- gas-phase formation of Pt(OOH)Cl(CO)2 and HCl from PtCl2(CO)2 and H2O2 by protonolysis: transition-state theory with Eckart tunneling on CCSD(T)//ωB97X-D3(BJ) (remark: the same calculation in ωB97M-V missed its lab check on rates; its basis overbinds saddles with such heavy atoms, so the barrier is probably too low) log10 rate constant (cm3 molecule-1 s-1, 100 °C, high-P limit) -24.5, log10 rate constant (cm3 molecule-1 s-1, 200 °C, high-P limit) -22.5, log10 rate constant (cm3 molecule-1 s-1, 300 °C, high-P limit) -21.1, log10 rate constant (cm3 molecule-1 s-1, 400 °C, high-P limit) -20.1
- the gas-phase protolysis MoO2(OH)Br + H2O → MoO2(OH)2 + HBr: transition-state theory with Eckart tunneling on r2SCAN-D4//ωB97X-D3(BJ) (remark: the same calculation in ωB97M-V missed its lab check on rates) log10 rate constant (cm3 molecule-1 s-1, 100 °C, high-P limit) -18.7, log10 rate constant (cm3 molecule-1 s-1, 200 °C, high-P limit) -17.7, log10 rate constant (cm3 molecule-1 s-1, 300 °C, high-P limit) -16.9, log10 rate constant (cm3 molecule-1 s-1, 400 °C, high-P limit) -16.4
- gas-phase reaction of cobalt acetylacetonate, Co(acac)2, with OH to form Co(CH3C(O)CHC(CH2)O)(acac) and H2O, acac: acetylacetonate: transition-state theory with Eckart tunneling on r2SCAN-D4//ωB97X-D3(BJ) (remark: not checked against measurements) log10 rate constant (cm3 molecule-1 s-1, 100 °C, high-P limit) -9.3, log10 rate constant (cm3 molecule-1 s-1, 200 °C, high-P limit) -9.6, log10 rate constant (cm3 molecule-1 s-1, 300 °C, high-P limit) -10.0, log10 rate constant (cm3 molecule-1 s-1, 400 °C, high-P limit) -10.3
- gas-phase protolysis Co(EtCp)2 + HCOOH → Co(EtCp)(HCOO) + EtCpH, EtCpH: 1-ethylcyclopentadiene: transition-state theory with Eckart tunneling on ωB97M-V//ωB97X-D3(BJ) (remark: this method missed its lab check on rates; needs a change of spin, so may be far slower; another path, which needs no crossing of spins, may set the rate) lg(k/cm³ molecule⁻¹ s⁻¹) for reaction on the quartet spin surface at 100 °C and p → ∞ -20.4, lg(k/cm³ molecule⁻¹ s⁻¹) for reaction on the quartet spin surface at 200 °C and p → ∞ -19.1, lg(k/cm³ molecule⁻¹ s⁻¹) for reaction on the quartet spin surface at 300 °C and p → ∞ -18.3, lg(k/cm³ molecule⁻¹ s⁻¹) for reaction on the quartet spin surface at 400 °C and p → ∞ -17.6
- gas-phase protolysis RuCp2 + CH3CH2OH → Ru(CH3CH2O)Cp + CpH: transition-state theory with Eckart tunneling on ωB97M-V//ωB97X-D3(BJ) (remark: this method missed its lab check on rates) log10 rate constant (cm3 molecule-1 s-1, 100 °C, high-P limit) -43.1, log10 rate constant (cm3 molecule-1 s-1, 200 °C, high-P limit) -36.8, log10 rate constant (cm3 molecule-1 s-1, 300 °C, high-P limit) -32.7, log10 rate constant (cm3 molecule-1 s-1, 400 °C, high-P limit) -29.9
- gas-phase formation of SiHI2CH3 and InH(CH3)2 from SiH2I2 and In(CH3)3 via ligand exchange: transition-state theory with Eckart tunneling on ωB97M-V//ωB97X-D3(BJ) (remark: not checked against measurements; part of the path wasn't followed, so the barrier may be higher) log10 rate constant (cm3 molecule-1 s-1, 100 °C, high-P limit) -27.1, log10 rate constant (cm3 molecule-1 s-1, 200 °C, high-P limit) -24.8, log10 rate constant (cm3 molecule-1 s-1, 300 °C, high-P limit) -23.2, log10 rate constant (cm3 molecule-1 s-1, 400 °C, high-P limit) -22.1
- the gas-phase oxidative addition Ru(Me-amd)2(CO) + HI → RuH(Me-amd)2I(CO), Me-amd: N,N'-dimethylacetamidinate: transition-state theory with Eckart tunneling on ωB97M-V//ωB97X-D3(BJ) (remark: this method missed its lab check on rates; in ωB97M-V at 300 °C it's limited by collisions, so only an upper bound; overstated, as the saddle lies below the reactants; may be far slower at low pressure) log10 rate constant (cm3 molecule-1 s-1, 100 °C, high-P limit) -9.6, log10 rate constant (cm3 molecule-1 s-1, 200 °C, high-P limit) -9.6, log10 rate constant (cm3 molecule-1 s-1, 300 °C, high-P limit) -9.7, log10 rate constant (cm3 molecule-1 s-1, 400 °C, high-P limit) -10.0
- gas-phase formation of Hf(CH3O)3(PH2) and CH3OH from Hf(CH3O)4 and PH3 by protonolysis: transition-state theory with Eckart tunneling on ωB97M-V//ωB97X-D3(BJ) (remark: this method missed its lab check on rates) log10 rate constant (cm3 molecule-1 s-1, 100 °C, high-P limit) -28.2, log10 rate constant (cm3 molecule-1 s-1, 200 °C, high-P limit) -24.9, log10 rate constant (cm3 molecule-1 s-1, 300 °C, high-P limit) -22.7, log10 rate constant (cm3 molecule-1 s-1, 400 °C, high-P limit) -21.1
- gas-phase formation of Al(CH3)Cl2 and Ti(CH3)Cl3 from Al(CH3)2Cl and TiCl4 via ligand exchange: transition-state theory with Eckart tunneling on PW6B95-D3(BJ)//ωB97X-D3(BJ) (remark: not checked against measurements; part of the path wasn't followed, so the barrier may be higher; overstated, as the saddle lies below the reactants) log10 rate constant (cm3 molecule-1 s-1, 100 °C, high-P limit) -14.3, log10 rate constant (cm3 molecule-1 s-1, 200 °C, high-P limit) -14.4, log10 rate constant (cm3 molecule-1 s-1, 300 °C, high-P limit) -14.4, log10 rate constant (cm3 molecule-1 s-1, 400 °C, high-P limit) -14.4
- gas-phase formation of CH3Si(CH3)2PH2 and H2 from SiH(CH3)3 and PH3 by protonolysis: transition-state theory with Eckart tunneling on PW6B95-D3(BJ)//ωB97X-D3(BJ) (remark: the same calculation in ωB97M-V missed its lab check on rates) log10 rate constant (cm3 molecule-1 s-1, 100 °C, high-P limit) -46.7, log10 rate constant (cm3 molecule-1 s-1, 200 °C, high-P limit) -39.9, log10 rate constant (cm3 molecule-1 s-1, 300 °C, high-P limit) -35.2, log10 rate constant (cm3 molecule-1 s-1, 400 °C, high-P limit) -31.9
- the gas-phase protolysis GeCl2(NH2)2 + NH3 → GeCl(NH2)3 + HCl: transition-state theory with Eckart tunneling on PBE0-D3(BJ)//ωB97X-D3(BJ) (remark: the same calculation in ωB97M-V missed its lab check on rates) log10 rate constant (cm3 molecule-1 s-1, 100 °C, high-P limit) -17.6, log10 rate constant (cm3 molecule-1 s-1, 200 °C, high-P limit) -16.1, log10 rate constant (cm3 molecule-1 s-1, 300 °C, high-P limit) -15.5, log10 rate constant (cm3 molecule-1 s-1, 400 °C, high-P limit) -15.2
- gas-phase formation of Al(SiCl3)(CH3)2 and SiCl3CH3 from Al(CH3)3 and Si2Cl6 by silylation: transition-state theory with Eckart tunneling on PW6B95-D3(BJ)//ωB97X-D3(BJ) (remark: not checked against measurements) log10 rate constant (cm3 molecule-1 s-1, 100 °C, high-P limit) -27.3, log10 rate constant (cm3 molecule-1 s-1, 200 °C, high-P limit) -24.8, log10 rate constant (cm3 molecule-1 s-1, 300 °C, high-P limit) -23.1, log10 rate constant (cm3 molecule-1 s-1, 400 °C, high-P limit) -21.9
- formation of Sn(N(CH3)2)(CH3)3 and SiH3CH3 from Sn(CH3)4 and SiH3N(CH3)2 by gas-phase ligand exchange: transition-state theory with Eckart tunneling on PBE0-D3(BJ)//ωB97X-D3(BJ) (remark: not checked against measurements) log10 rate constant (cm3 molecule-1 s-1, 100 °C, high-P limit) -39.2, log10 rate constant (cm3 molecule-1 s-1, 200 °C, high-P limit) -34.3, log10 rate constant (cm3 molecule-1 s-1, 300 °C, high-P limit) -31.1, log10 rate constant (cm3 molecule-1 s-1, 400 °C, high-P limit) -28.8
- gas-phase protolysis MoH2Cp2 + H2O2 → MoH(OOH)Cp2 + H2: transition-state theory with Eckart tunneling on PW6B95-D3(BJ)//ωB97X-D3(BJ) (remark: the same calculation in ωB97M-V missed its lab check on rates) log10 rate constant (cm3 molecule-1 s-1, 100 °C, high-P limit) -40.0, log10 rate constant (cm3 molecule-1 s-1, 200 °C, high-P limit) -34.5, log10 rate constant (cm3 molecule-1 s-1, 300 °C, high-P limit) -30.8, log10 rate constant (cm3 molecule-1 s-1, 400 °C, high-P limit) -28.1
- gas-phase protolysis Ir(CH2CHCHCH2)Cp + HI → Ir(CH2CHCHCH2)I + CpH: transition-state theory with Eckart tunneling on PBE0-D3(BJ)//ωB97X-D3(BJ) (remark: the same calculation in ωB97M-V missed its lab check on rates) log10 rate constant (cm3 molecule-1 s-1, 100 °C, high-P limit) -26.0, log10 rate constant (cm3 molecule-1 s-1, 200 °C, high-P limit) -23.3, log10 rate constant (cm3 molecule-1 s-1, 300 °C, high-P limit) -21.6, log10 rate constant (cm3 molecule-1 s-1, 400 °C, high-P limit) -20.3
- gas-phase protolysis SiH(N(CH3)2)(NH2)2 + NH3 → Si(N(CH3)2)(NH2)3 + H2: transition-state theory with Eckart tunneling on PW6B95-D3(BJ)//ωB97X-D3(BJ) (remark: the same calculation in ωB97M-V missed its lab check on rates) log10 rate constant (cm3 molecule-1 s-1, 100 °C, high-P limit) -34.3, log10 rate constant (cm3 molecule-1 s-1, 200 °C, high-P limit) -30.2, log10 rate constant (cm3 molecule-1 s-1, 300 °C, high-P limit) -27.4, log10 rate constant (cm3 molecule-1 s-1, 400 °C, high-P limit) -25.4